DFT results

crystal, space group, case, theory, result
Ni5PtZn2, P-4m2, (113) surface plane, r²SCAN, work function 4.74 eV
ZnSc3GaAl2O10, P21/c, -, r²SCAN, shear modulus 87 GPa; Young's modulus 225 GPa